Relaxed structures from a DFT study of Al on Si's site next to N on O's site in Si2N2O (Cmc21)

They can include metastable forms and reference structures, such as a clean host or a free molecule. Learned potentials proposed many of the starting structures, and made any amorphous part.

A periodic cell (AlN65O31Si63, net moment 2 μB), relaxed in HSE06:
160
Lattice="-4.4433 -8.2584 -9.7141 4.4433 8.2584 -9.7141 13.33 2.7528 0" pbc="T T T"
N 1.95 -0.675 -17.763
N 6.389 2.066 -17.751
N 11.374 2.077 -17.756
O 13.325 3.905 -17.26
O 8.886 1.14 -17.248
Si 1.572 0.84 -17.021
Si 7.314 0.828 -17.006
Si 10.458 0.829 -17
Si 11.757 3.585 -17.001
N 1.95 0.701 -15.361
N 2.48 -2.065 -15.322
N 6.946 0.686 -15.329
N 10.824 0.692 -15.326
N 2.507 3.439 -15.331
N 6.378 3.43 -15.314
N 11.369 3.444 -15.333
O -0.02 -1.134 -14.92
O 8.913 -1.158 -14.846
O 4.443 1.588 -14.785
O 8.872 4.358 -14.83
Si 1.538 -0.796 -14.604
Si 7.352 -0.818 -14.604
Si 10.481 -0.822 -14.578
Si 2.865 1.925 -14.572
Si 6.015 1.922 -14.565
Si 11.759 1.938 -14.588
Si 7.304 4.68 -14.573
Si 10.441 4.679 -14.575
N 1.813 -0.589 -12.954
N 2.484 -3.516 -12.932
N 6.451 -3.441 -12.916
N 7.043 -0.662 -12.91
N 10.847 -0.674 -12.904
N 2.481 2.092 -12.904
N 6.406 2.068 -12.894
N 11.429 2.08 -12.904
N 6.941 4.824 -12.897
N 10.79 4.816 -12.899
N 15.283 7.582 -12.901
O 0.007 -4.378 -12.368
O 8.929 1.196 -12.367
O 4.448 3.894 -12.387
O 8.881 6.668 -12.372
N 4.536 -1.617 -12.334
O 13.289 4.03 -12.321
Si -1.564 -4.678 -12.144
Si 1.585 -4.714 -12.146
Al 2.686 -1.913 -12.135
Si 6.248 -1.944 -12.14
Si 10.501 0.84 -12.146
Si 1.522 0.871 -12.146
Si 7.365 0.863 -12.134
Si 2.873 3.585 -12.144
Si 6.019 3.581 -12.142
Si 11.742 3.603 -12.136
Si 7.311 6.334 -12.142
Si 10.45 6.329 -12.14
N -1.945 -4.826 -10.476
N 1.969 -4.838 -10.466
N 6.931 -4.835 -10.473
N 6.473 -2.088 -10.466
N 1.943 0.686 -10.474
N 6.95 0.679 -10.474
N 10.864 0.679 -10.475
N 2.503 3.436 -10.47
N 6.392 3.43 -10.471
N 11.345 3.43 -10.471
N 6.925 6.183 -10.474
N 10.833 6.181 -10.468
N 11.383 8.926 -10.466
N 15.277 8.935 -10.47
N 2.474 -2.069 -10.359
O 0.007 -6.654 -9.954
O 4.449 -3.872 -9.954
O 4.445 1.597 -9.956
O 4.44 7.119 -9.956
O -0.006 -1.106 -9.938
O 8.911 -1.125 -9.946
O 8.874 4.368 -9.948
O 13.333 7.103 -9.943
Si -1.564 -6.332 -9.72
Si 1.581 -6.337 -9.713
Si 2.865 -3.575 -9.692
Si 6.019 -3.592 -9.709
Si 1.57 -0.814 -9.682
Si 7.347 -0.81 -9.691
Si 10.488 -0.821 -9.715
Si 2.868 1.921 -9.718
Si 6.015 1.922 -9.717
Si 11.753 1.938 -9.71
Si 7.303 4.682 -9.711
Si 10.445 4.679 -9.709
Si 6.015 7.432 -9.717
Si 11.759 7.421 -9.711
Si 14.905 7.426 -9.711
Si 16.197 10.176 -9.709
N -1.95 -6.174 -8.056
N 2.518 -3.456 -8.006
N 6.391 -3.429 -8.043
N 1.933 -0.669 -8.007
N 6.936 -0.68 -8.037
N 10.853 -0.672 -8.043
N 2.492 2.075 -8.042
N 6.399 2.067 -8.05
N 11.372 2.08 -8.039
N 6.931 4.83 -8.041
N 10.825 4.828 -8.036
N 11.379 7.575 -8.039
N 15.288 7.581 -8.04
O 0.008 -4.363 -7.529
O 4.439 -1.597 -7.523
O 8.887 1.137 -7.527
O 4.45 3.891 -7.539
O 13.323 3.919 -7.516
O 8.88 6.656 -7.511
Si -1.564 -4.675 -7.288
Si 1.577 -4.685 -7.276
Si 2.865 -1.925 -7.281
Si 6.008 -1.923 -7.283
Si 1.566 0.84 -7.272
Si 7.315 0.829 -7.279
Si 10.462 0.829 -7.286
Si 2.879 3.58 -7.29
Si 6.021 3.573 -7.292
Si 11.754 3.586 -7.287
Si 7.304 6.338 -7.278
Si 10.452 6.338 -7.284
N 2.49 -2.068 -5.607
N 6.388 -2.074 -5.613
N 1.94 0.694 -5.601
N 6.94 0.669 -5.611
N 10.834 0.68 -5.614
N 2.515 3.44 -5.614
N 6.408 3.41 -5.632
N 11.377 3.431 -5.616
N 10.845 6.197 -5.608
O 8.892 -1.153 -5.101
O -0.002 -1.14 -5.093
O 4.444 1.6 -5.107
O 8.892 4.39 -5.095
Si 1.572 -0.821 -4.857
Si 7.319 -0.839 -4.856
Si 10.464 -0.831 -4.859
Si 2.877 1.929 -4.857
Si 6.017 1.913 -4.858
Si 11.755 1.921 -4.861
Si 7.298 4.669 -4.859
Si 10.465 4.68 -4.873
N 1.95 -0.681 -3.185
N 6.949 -0.704 -3.182
N 6.368 2.024 -3.18
N 2.493 2.077 -3.187
N 11.376 2.063 -3.188
O 8.881 1.139 -2.667
O 13.339 3.889 -2.657
Si 1.587 0.826 -2.429
Si 7.31 0.806 -2.426
Si 10.452 0.821 -2.427
Si 11.777 3.545 -2.423
N 1.959 0.68 -0.759

A periodic cell (AlN65O31Si63, charge -1, net moment 1 μB), relaxed in HSE06:
160
Lattice="-4.4433 -8.2584 -9.7141 4.4433 8.2584 -9.7141 13.33 2.7528 0" pbc="T T T"
N 1.956 -0.676 -17.764
N 6.391 2.063 -17.751
N 11.371 2.077 -17.758
O 13.325 3.899 -17.254
O 8.885 1.135 -17.244
Si 1.572 0.832 -17.012
Si 7.311 0.821 -17.001
Si 10.459 0.829 -17
Si 11.752 3.589 -17.008
N 1.953 0.694 -15.354
N 2.461 -2.074 -15.328
N 6.944 0.679 -15.327
N 10.83 0.694 -15.326
N 2.5 3.435 -15.329
N 6.383 3.426 -15.316
N 11.365 3.446 -15.337
O -0.018 -1.124 -14.923
O 8.916 -1.145 -14.86
O 4.443 1.605 -14.792
O 8.872 4.365 -14.828
Si 1.545 -0.807 -14.579
Si 7.35 -0.826 -14.579
Si 10.477 -0.819 -14.578
Si 2.865 1.919 -14.568
Si 6.017 1.915 -14.563
Si 11.765 1.941 -14.589
Si 7.301 4.679 -14.576
Si 10.442 4.682 -14.578
N 2.485 -3.511 -12.925
N 6.447 -3.446 -12.908
N 7.084 -0.674 -12.888
N 10.842 -0.671 -12.902
N 1.796 -0.61 -12.931
N 2.479 2.087 -12.901
N 6.411 2.064 -12.895
N 11.433 2.082 -12.905
N 6.938 4.823 -12.9
N 10.793 4.817 -12.902
N 15.284 7.58 -12.899
N 4.545 -1.62 -12.695
O -0.001 -4.384 -12.366
O 8.934 1.225 -12.358
O 4.448 3.889 -12.385
O 8.881 6.663 -12.371
O 13.291 4.041 -12.316
Al 2.848 -1.884 -12.155
Si 6.104 -1.913 -12.179
Si -1.569 -4.677 -12.143
Si 1.586 -4.694 -12.149
Si 7.371 0.845 -12.138
Si 10.498 0.846 -12.144
Si 1.523 0.853 -12.146
Si 2.871 3.579 -12.144
Si 6.021 3.573 -12.145
Si 11.748 3.603 -12.136
Si 7.31 6.331 -12.145
Si 10.452 6.328 -12.143
N -1.952 -4.828 -10.474
N 1.959 -4.835 -10.465
N 6.936 -4.83 -10.472
N 6.438 -2.079 -10.484
N 1.941 0.689 -10.471
N 6.955 0.684 -10.474
N 10.866 0.678 -10.473
N 2.502 3.438 -10.469
N 6.393 3.43 -10.473
N 11.344 3.428 -10.472
N 6.923 6.183 -10.477
N 10.837 6.18 -10.472
N 11.379 8.928 -10.469
N 15.278 8.937 -10.469
N 2.496 -2.065 -10.372
O 8.874 4.374 -9.953
O 0.004 -6.656 -9.947
O 4.446 -3.902 -9.942
O -0.005 -1.106 -9.935
O 8.904 -1.125 -9.94
O 4.445 1.606 -9.949
O 4.44 7.118 -9.95
O 13.332 7.109 -9.941
Si -1.567 -6.332 -9.717
Si 1.58 -6.331 -9.714
Si 2.866 -3.565 -9.704
Si 6.014 -3.572 -9.728
Si 1.582 -0.829 -9.7
Si 7.325 -0.828 -9.716
Si 10.477 -0.822 -9.714
Si 2.866 1.919 -9.718
Si 6.02 1.919 -9.719
Si 11.758 1.936 -9.708
Si 7.302 4.681 -9.712
Si 10.448 4.679 -9.71
Si 6.016 7.432 -9.715
Si 11.756 7.424 -9.712
Si 14.907 7.428 -9.711
Si 16.195 10.185 -9.713
N -1.956 -6.177 -8.052
N 6.392 -3.425 -8.051
N 6.402 2.069 -8.051
N 2.513 -3.456 -8.011
N 1.93 -0.671 -8.014
N 6.933 -0.68 -8.047
N 10.853 -0.673 -8.042
N 2.489 2.075 -8.042
N 11.372 2.081 -8.037
N 6.93 4.829 -8.045
N 10.827 4.827 -8.041
N 11.374 7.574 -8.043
N 15.29 7.582 -8.04
O 0.006 -4.371 -7.523
O 4.436 -1.598 -7.514
O 8.888 1.134 -7.523
O 4.451 3.888 -7.538
O 13.319 3.916 -7.511
O 8.882 6.649 -7.507
Si -1.568 -4.678 -7.285
Si 1.579 -4.687 -7.278
Si 2.86 -1.927 -7.289
Si 6.009 -1.923 -7.291
Si 1.563 0.836 -7.278
Si 7.313 0.824 -7.286
Si 10.463 0.829 -7.283
Si 2.88 3.579 -7.289
Si 6.025 3.574 -7.286
Si 11.748 3.587 -7.277
Si 7.304 6.334 -7.27
Si 10.457 6.333 -7.276
N 2.483 -2.07 -5.611
N 6.39 -2.072 -5.618
N 1.942 0.693 -5.605
N 6.936 0.671 -5.616
N 10.837 0.679 -5.612
N 2.516 3.442 -5.613
N 6.409 3.416 -5.628
N 11.367 3.435 -5.61
N 10.874 6.186 -5.618
O -0.005 -1.136 -5.092
O 8.89 -1.148 -5.098
O 4.444 1.601 -5.106
O 8.889 4.369 -5.137
Si 1.57 -0.821 -4.86
Si 7.315 -0.834 -4.859
Si 10.464 -0.83 -4.857
Si 2.877 1.93 -4.858
Si 6.019 1.922 -4.858
Si 11.75 1.932 -4.857
Si 10.448 4.695 -4.851
Si 7.311 4.68 -4.843
N 1.955 -0.681 -3.189
N 6.944 -0.701 -3.185
N 6.364 2.029 -3.179
N 2.49 2.077 -3.188
N 11.38 2.062 -3.183
O 8.881 1.133 -2.666
O 13.342 3.877 -2.657
Si 1.585 0.825 -2.43
Si 7.306 0.812 -2.429
Si 10.455 0.824 -2.427
Si 11.77 3.564 -2.426
N 1.961 0.677 -0.76

A periodic cell (AlN65O31Si63, charge -2), relaxed in HSE06:
160
Lattice="-4.4433 -8.2584 -9.7141 4.4433 8.2584 -9.7141 13.33 2.7528 0" pbc="T T T"
N 1.941 -0.679 -17.756
N 6.411 2.075 -17.756
N 11.374 2.077 -17.76
O 8.9 1.128 -17.254
O 13.327 3.892 -17.215
Si 1.573 0.826 -16.979
Si 7.329 0.823 -17.004
Si 10.476 0.819 -16.997
Si 11.748 3.579 -16.977
N 2.467 -2.067 -15.318
N 2.002 0.678 -15.332
N 6.974 0.691 -15.326
N 10.856 0.667 -15.339
N 2.506 3.42 -15.321
N 6.388 3.449 -15.328
N 11.335 3.43 -15.329
O 8.863 4.385 -14.959
O -0.001 -1.125 -14.863
O 4.488 1.603 -14.917
O 8.892 -1.156 -14.813
Si 7.324 -0.823 -14.571
Si 10.468 -0.824 -14.569
Si 2.927 1.912 -14.558
Si 6.035 1.934 -14.585
Si 7.326 4.695 -14.594
Si 10.422 4.689 -14.562
Si 1.553 -0.794 -14.539
Si 11.757 1.939 -14.539
N 2.489 -3.433 -12.892
N 6.399 -3.435 -12.904
N 1.989 -0.67 -12.898
N 6.929 -0.677 -12.903
N 10.81 -0.716 -12.89
N 2.753 2.038 -12.871
N 11.37 2.012 -12.917
N 6.392 2.084 -12.905
N 7.003 4.836 -12.906
N 10.607 4.861 -12.912
N 15.308 7.557 -12.896
N 13.431 4.187 -12.638
O -0.005 -4.384 -12.377
O 4.453 -1.634 -12.369
O 8.88 1.116 -12.364
O 4.501 4.016 -12.345
O 8.847 6.82 -12.299
Si 1.542 0.913 -12.196
Al 11.848 3.669 -12.171
Si -1.584 -4.688 -12.142
Si 1.574 -4.678 -12.141
Si 2.865 -1.908 -12.145
Si 6.021 -1.928 -12.144
Si 7.312 0.83 -12.143
Si 10.477 0.833 -12.15
Si 2.94 3.568 -12.146
Si 6.054 3.605 -12.144
Si 10.407 6.337 -12.149
Si 7.312 6.358 -12.135
N -1.954 -4.837 -10.469
N 1.951 -4.827 -10.469
N 6.919 -4.83 -10.478
N 2.492 -2.072 -10.471
N 6.405 -2.078 -10.474
N 1.979 0.676 -10.483
N 6.93 0.675 -10.473
N 10.84 0.671 -10.463
N 2.526 3.437 -10.473
N 6.427 3.427 -10.473
N 6.898 6.177 -10.472
N 10.824 6.194 -10.468
N 11.389 8.94 -10.469
N 15.285 8.933 -10.474
N 11.386 3.434 -10.378
O 4.432 7.133 -9.953
O 0.004 -6.651 -9.937
O 4.439 -3.893 -9.944
O 0 -1.175 -9.922
O 8.888 -1.153 -9.939
O 4.459 1.624 -9.923
O 8.883 4.401 -9.925
O 13.335 7.122 -9.931
Si -1.574 -6.339 -9.71
Si 1.582 -6.336 -9.712
Si 2.862 -3.57 -9.717
Si 6.015 -3.58 -9.713
Si 1.566 -0.806 -9.738
Si 7.316 -0.828 -9.715
Si 10.466 -0.823 -9.713
Si 2.869 1.912 -9.728
Si 6.03 1.93 -9.711
Si 11.754 1.944 -9.711
Si 7.317 4.687 -9.705
Si 10.479 4.666 -9.712
Si 6.006 7.431 -9.708
Si 11.754 7.417 -9.72
Si 14.915 7.416 -9.723
Si 16.187 10.185 -9.713
N 6.403 -3.43 -8.05
N 1.947 -0.672 -8.05
N 15.299 7.575 -8.051
N -1.959 -6.193 -8.044
N 2.481 -3.428 -8.045
N 6.926 -0.675 -8.049
N 10.837 -0.696 -8.035
N 11.396 2.047 -8.01
N 2.489 2.073 -8.046
N 6.417 2.079 -8.039
N 6.927 4.835 -8.034
N 10.816 4.832 -8.016
N 11.371 7.58 -8.042
O -0.002 -4.379 -7.533
O 4.438 -1.612 -7.535
O 8.893 1.125 -7.515
O 4.449 3.881 -7.515
O 13.32 3.905 -7.501
O 8.873 6.666 -7.5
Si -1.576 -4.692 -7.279
Si 1.573 -4.678 -7.286
Si 2.861 -1.915 -7.296
Si 6.015 -1.927 -7.289
Si 1.566 0.83 -7.295
Si 7.319 0.822 -7.279
Si 10.47 0.812 -7.274
Si 2.872 3.573 -7.288
Si 6.024 3.58 -7.278
Si 11.742 3.575 -7.291
Si 7.298 6.342 -7.266
Si 10.448 6.337 -7.28
N 2.474 -2.058 -5.623
N 6.398 -2.068 -5.633
N 1.949 0.683 -5.618
N 6.936 0.676 -5.611
N 10.836 0.662 -5.6
N 2.494 3.427 -5.615
N 6.399 3.431 -5.607
N 11.361 3.432 -5.611
N 10.833 6.197 -5.606
O -0.015 -1.132 -5.111
O 8.889 -1.126 -5.103
O 4.447 1.609 -5.088
O 8.877 4.379 -5.088
Si 1.556 -0.821 -4.864
Si 2.87 1.922 -4.859
Si 6.024 1.921 -4.853
Si 11.741 1.922 -4.862
Si 7.299 4.695 -4.85
Si 10.454 4.685 -4.86
Si 10.463 -0.854 -4.844
Si 7.312 -0.844 -4.849
N 1.907 -0.689 -3.188
N 6.919 -0.676 -3.187
N 2.494 2.056 -3.185
N 6.406 2.074 -3.182
N 11.377 2.065 -3.186
O 8.895 1.122 -2.67
O 13.322 3.905 -2.653
Si 1.565 0.822 -2.429
Si 7.316 0.814 -2.432
Si 10.47 0.802 -2.433
Si 11.748 3.573 -2.431
N 1.954 0.674 -0.759

A periodic cell (AlN65O31Si63, net moment 2 μB), relaxed in DD-r2SCAN (31.1% exact exchange):
160
Lattice="-4.4162 -8.2106 -9.6588 4.4162 8.2106 -9.6588 13.2486 2.7369 0" pbc="T T T"
N 1.932 -0.674 -17.659
N 11.31 2.063 -17.652
N 6.345 2.051 -17.647
O 8.832 1.135 -17.153
O 13.243 3.885 -17.164
Si 1.561 0.836 -16.923
Si 7.271 0.824 -16.909
Si 10.394 0.824 -16.903
Si 11.685 3.566 -16.904
N 1.933 0.699 -15.271
N 2.469 -2.051 -15.23
N 6.911 0.684 -15.239
N 10.752 0.69 -15.236
N 2.499 3.42 -15.24
N 6.333 3.412 -15.224
N 11.304 3.427 -15.243
O 8.861 -1.155 -14.767
O -0.022 -1.13 -14.843
O 4.417 1.574 -14.701
O 8.817 4.33 -14.749
Si 1.525 -0.792 -14.52
Si 7.312 -0.814 -14.52
Si 10.417 -0.818 -14.495
Si 2.849 1.913 -14.488
Si 5.978 1.91 -14.481
Si 11.688 1.926 -14.505
Si 7.26 4.652 -14.489
Si 10.375 4.651 -14.491
N 2.477 -3.5 -12.854
N 1.787 -0.588 -12.878
N 6.403 -3.423 -12.838
N 7.012 -0.66 -12.834
N 10.775 -0.672 -12.828
N 2.471 2.076 -12.828
N 6.363 2.053 -12.818
N 11.368 2.067 -12.828
N 6.904 4.794 -12.821
N 10.716 4.786 -12.823
N 15.185 7.535 -12.825
O 0.007 -4.351 -12.301
N 4.509 -1.586 -12.272
O 8.878 1.196 -12.299
O 4.421 3.872 -12.32
O 13.206 4.016 -12.251
O 8.826 6.633 -12.303
Si -1.554 -4.65 -12.074
Si 1.575 -4.687 -12.076
Al 2.656 -1.904 -12.064
Si 6.222 -1.933 -12.069
Si 10.438 0.837 -12.076
Si 1.509 0.868 -12.075
Si 7.324 0.859 -12.064
Si 2.856 3.564 -12.074
Si 5.982 3.561 -12.072
Si 11.67 3.584 -12.065
Si 7.267 6.298 -12.072
Si 10.384 6.292 -12.07
N -1.927 -4.797 -10.413
N 1.951 -4.809 -10.404
N 6.893 -4.806 -10.411
N 6.429 -2.073 -10.404
N 1.926 0.684 -10.411
N 6.914 0.677 -10.413
N 10.794 0.677 -10.413
N 2.493 3.418 -10.407
N 6.348 3.411 -10.408
N 11.279 3.412 -10.408
N 6.887 6.149 -10.412
N 10.762 6.147 -10.406
N 11.319 8.876 -10.403
N 15.178 8.885 -10.407
N 2.462 -2.055 -10.297
O 0.007 -6.62 -9.9
O 4.422 -3.848 -9.904
O -0.008 -1.1 -9.883
O 8.857 -1.121 -9.892
O 4.418 1.584 -9.902
O 8.819 4.341 -9.893
O 4.413 7.076 -9.902
O 13.251 7.058 -9.888
Si -1.553 -6.297 -9.664
Si 1.57 -6.302 -9.657
Si 5.981 -3.571 -9.654
Si 10.424 -0.817 -9.658
Si 2.851 1.908 -9.661
Si 5.978 1.909 -9.661
Si 11.682 1.926 -9.653
Si 7.258 4.654 -9.655
Si 10.38 4.651 -9.652
Si 5.977 7.389 -9.66
Si 11.688 7.377 -9.655
Si 14.814 7.381 -9.654
Si 16.099 10.116 -9.653
Si 2.848 -3.554 -9.637
Si 1.559 -0.811 -9.625
Si 7.304 -0.806 -9.635
N -1.933 -6.141 -8.007
N 2.509 -3.438 -7.958
N 6.345 -3.411 -7.995
N 1.915 -0.668 -7.958
N 6.9 -0.678 -7.988
N 10.782 -0.671 -7.995
N 2.482 2.06 -7.994
N 6.355 2.052 -8.001
N 11.308 2.066 -7.99
N 6.894 4.8 -7.992
N 10.753 4.799 -7.987
N 11.315 7.528 -7.99
N 15.19 7.535 -7.992
O 0.008 -4.336 -7.49
O 4.412 -1.584 -7.482
O 8.833 1.132 -7.487
O 4.423 3.87 -7.499
O 13.241 3.898 -7.476
O 8.826 6.62 -7.468
Si 1.567 -4.658 -7.234
Si -1.553 -4.648 -7.246
Si 2.848 -1.913 -7.239
Si 5.97 -1.912 -7.24
Si 1.555 0.836 -7.23
Si 7.271 0.824 -7.236
Si 10.397 0.825 -7.243
Si 2.863 3.56 -7.248
Si 5.984 3.552 -7.249
Si 11.682 3.565 -7.244
Si 7.259 6.302 -7.234
Si 10.387 6.302 -7.24
N 2.479 -2.054 -5.572
N 6.343 -2.06 -5.579
N 1.922 0.692 -5.566
N 6.903 0.666 -5.576
N 10.762 0.677 -5.579
N 2.507 3.423 -5.579
N 6.364 3.392 -5.597
N 11.313 3.413 -5.581
N 10.774 6.164 -5.571
O 8.838 -1.151 -5.075
O -0.002 -1.137 -5.067
O 4.417 1.586 -5.081
O 8.837 4.365 -5.07
Si 1.561 -0.817 -4.828
Si 7.275 -0.836 -4.827
Si 10.399 -0.828 -4.83
Si 2.86 1.917 -4.828
Si 5.979 1.9 -4.829
Si 11.684 1.909 -4.832
Si 7.254 4.641 -4.829
Si 10.401 4.652 -4.844
N 1.932 -0.679 -3.164
N 6.912 -0.704 -3.161
N 6.323 2.009 -3.159
N 11.311 2.049 -3.167
N 2.483 2.062 -3.167
O 8.827 1.134 -2.655
O 13.257 3.869 -2.645
Si 1.576 0.822 -2.414
Si 7.266 0.801 -2.411
Si 10.387 0.816 -2.412
Si 11.705 3.525 -2.408
N 1.941 0.678 -0.752

A periodic cell (AlN65O31Si63, charge -1, net moment 1 μB), relaxed in DD-r2SCAN (31.1% exact exchange):
160
Lattice="-4.4162 -8.2106 -9.6588 4.4162 8.2106 -9.6588 13.2486 2.7369 0" pbc="T T T"
N 1.94 -0.675 -17.661
N 11.307 2.064 -17.655
N 6.348 2.048 -17.648
O 13.245 3.877 -17.158
O 8.832 1.129 -17.149
Si 1.562 0.827 -16.914
Si 7.269 0.816 -16.903
Si 10.395 0.825 -16.902
Si 11.681 3.569 -16.91
N 1.938 0.69 -15.263
N 2.45 -2.061 -15.239
N 6.909 0.676 -15.237
N 10.76 0.692 -15.237
N 2.491 3.416 -15.239
N 6.34 3.407 -15.226
N 11.301 3.428 -15.247
O -0.018 -1.119 -14.845
O 8.865 -1.142 -14.781
O 4.418 1.593 -14.711
O 8.818 4.337 -14.747
Si 1.533 -0.804 -14.496
Si 7.31 -0.823 -14.495
Si 10.415 -0.815 -14.495
Si 2.85 1.906 -14.484
Si 5.981 1.902 -14.479
Si 11.695 1.929 -14.506
Si 7.258 4.651 -14.492
Si 10.378 4.654 -14.494
N 1.772 -0.61 -12.854
N 2.481 -3.494 -12.848
N 6.398 -3.427 -12.832
N 7.054 -0.674 -12.812
N 10.772 -0.669 -12.827
N 6.369 2.049 -12.819
N 2.47 2.07 -12.825
N 11.372 2.069 -12.829
N 6.901 4.792 -12.824
N 10.721 4.787 -12.826
N 15.187 7.533 -12.823
N 4.518 -1.588 -12.617
O 0.001 -4.356 -12.3
O 8.883 1.222 -12.29
O 4.423 3.866 -12.318
O 8.827 6.627 -12.303
O 13.209 4.025 -12.246
Si 1.578 -4.666 -12.078
Si -1.557 -4.649 -12.073
Al 2.828 -1.871 -12.085
Si 6.07 -1.899 -12.108
Si 1.512 0.848 -12.076
Si 7.331 0.84 -12.068
Si 10.436 0.842 -12.074
Si 2.856 3.558 -12.074
Si 5.985 3.552 -12.075
Si 11.677 3.584 -12.066
Si 7.266 6.295 -12.075
Si 10.388 6.292 -12.073
N -1.933 -4.799 -10.412
N 1.943 -4.806 -10.403
N 6.899 -4.8 -10.41
N 6.396 -2.065 -10.422
N 1.925 0.687 -10.408
N 6.92 0.681 -10.412
N 10.796 0.675 -10.411
N 2.493 3.419 -10.407
N 6.35 3.412 -10.411
N 11.28 3.409 -10.41
N 6.886 6.149 -10.415
N 10.767 6.146 -10.41
N 11.316 8.877 -10.406
N 15.18 8.887 -10.407
N 2.484 -2.053 -10.31
O 0.005 -6.621 -9.893
O 4.42 -3.882 -9.887
O -0.004 -1.101 -9.88
O 8.851 -1.122 -9.885
O 4.42 1.593 -9.895
O 8.821 4.346 -9.899
O 4.414 7.075 -9.896
O 13.252 7.064 -9.887
Si -1.556 -6.297 -9.661
Si 1.57 -6.297 -9.658
Si 5.978 -3.552 -9.672
Si 7.284 -0.824 -9.66
Si 10.415 -0.818 -9.657
Si 2.851 1.907 -9.662
Si 5.984 1.907 -9.663
Si 11.687 1.924 -9.651
Si 7.259 4.653 -9.657
Si 10.383 4.651 -9.653
Si 5.978 7.388 -9.659
Si 11.687 7.38 -9.656
Si 14.817 7.384 -9.655
Si 16.097 10.126 -9.657
Si 2.851 -3.546 -9.649
Si 1.572 -0.825 -9.644
N -1.937 -6.144 -8.004
N 2.504 -3.438 -7.963
N 6.349 -3.407 -8.003
N 1.914 -0.67 -7.966
N 6.897 -0.678 -7.998
N 10.783 -0.672 -7.993
N 2.48 2.061 -7.993
N 6.359 2.055 -8.002
N 11.308 2.066 -7.989
N 6.895 4.799 -7.997
N 10.756 4.797 -7.993
N 11.311 7.528 -7.995
N 15.194 7.536 -7.992
O 0.007 -4.344 -7.483
O 4.41 -1.587 -7.473
O 8.835 1.128 -7.483
O 4.426 3.867 -7.498
O 13.239 3.896 -7.471
O 8.829 6.613 -7.463
Si -1.556 -4.652 -7.243
Si 1.57 -4.661 -7.236
Si 2.844 -1.915 -7.246
Si 5.972 -1.911 -7.249
Si 1.553 0.831 -7.236
Si 7.271 0.82 -7.244
Si 10.4 0.824 -7.241
Si 2.865 3.559 -7.247
Si 5.989 3.554 -7.244
Si 11.678 3.567 -7.235
Si 7.261 6.297 -7.227
Si 10.394 6.297 -7.233
N 2.474 -2.056 -5.576
N 6.346 -2.059 -5.583
N 1.926 0.691 -5.57
N 6.9 0.668 -5.581
N 10.767 0.676 -5.577
N 2.509 3.424 -5.578
N 6.366 3.397 -5.594
N 11.304 3.415 -5.576
N 10.806 6.151 -5.584
O -0.004 -1.132 -5.066
O 8.837 -1.145 -5.071
O 4.418 1.587 -5.08
O 8.836 4.347 -5.111
Si 1.56 -0.817 -4.831
Si 7.273 -0.831 -4.83
Si 10.401 -0.828 -4.828
Si 2.861 1.918 -4.829
Si 5.982 1.909 -4.829
Si 11.68 1.919 -4.829
Si 7.267 4.651 -4.815
Si 10.386 4.666 -4.824
N 1.937 -0.679 -3.168
N 6.908 -0.699 -3.165
N 6.321 2.015 -3.158
N 11.316 2.049 -3.162
N 2.481 2.062 -3.168
O 8.828 1.128 -2.654
O 13.26 3.858 -2.646
Si 1.574 0.821 -2.416
Si 7.263 0.808 -2.414
Si 10.392 0.819 -2.413
Si 11.698 3.546 -2.412
N 1.943 0.675 -0.753
